Computed values

Gd4ZrO4Se4 (C2/m); r2SCAN shifted to the HSE06 gap; theoretical absorption onset relative to the band gap: 0.10 eV; photon energy at which the direct absorption coefficient reaches 10 μm⁻¹: 2.17 eV; linear absorption coefficient (direct transitions, 589 nm): 7.0 per μm; photovoltaic efficiency limit of a 0.5 μm film from direct optical transitions: 23.5 %